First-principles data

| Crystal | Space group | Case | Theory | Remark | Result |
|---|---|---|---|---|---|
| VMg2Se4F | C2/m | - | r²SCAN+rVV10 | the magnetic order is undecided | magnetization M 0.00 μ_B/atom |
| MgRu5 | Pbcm | - | DFT (r2SCAN) | - | volume 14.4 Å3/atom |
| LiLa3HfTiO9 | P-1 | - | DFT (r2SCAN) | - | shear modulus G 75 GPa; Young's modulus of elasticity 187 GPa |
| AlAgSr | Ima2 | - | DFT (r2SCAN) | - | calculated electronic band gap 0.00 eV |
| CuBiBaF7 | P-1 | - | DFT (r2SCAN) | - | formation energy from the elements -2.84 eV atom⁻¹ |
| Ta3CoB4 | Pmmn | - | DFT (r2SCAN) | the magnetic order is undecided | maximum local moment m_max 1.31 μB; magnetization 0.00 T; magnitude of the spin polarization at the Fermi level 0.00 %; energy of the lowest non-ferromagnetic order relative to the ferromagnetic state -3 meV per magnetic atom |
| Bi2InCdRb | P21/m | (11-2) surface plane | r²SCAN+rVV10 | - | surface energy per unit area 0.36 J/m2 |
| MoAgPO4F2 | P-1 | - | r²SCAN+rVV10 | the magnetic order is undecided | maximum local moment m_max 0.60 μB; magnetization 0.06 T; magnitude of the spin polarization at the Fermi level 49 %; energy of the lowest non-ferromagnetic order relative to the ferromagnetic state -1 meV per magnetic atom |
| ScGe3N5 | P21/m | - | DFT (r2SCAN) | - | formation energy from the elements -0.57 eV atom⁻¹ |
| RuAu2O3 | Pm | - | DFT (r2SCAN) | - | maximum local moment m_max 1.08 μB; magnetization 0.03 T; magnitude of the spin polarization at the Fermi level 1 % |
| IrNa4O4 | I4/m | - | DFT (r2SCAN) | - | magnetization M 0.00 μ_B/atom |
| FeHfSi3 | C2221 | - | DFT (r2SCAN) | - | calculated density 7.66 g/cm³; decomposition energy (negative if stable) 44 meV/atom; atomisation energy per atom 5.48 eV atom⁻¹; density of states at the Fermi energy 0.23 per eV per atom |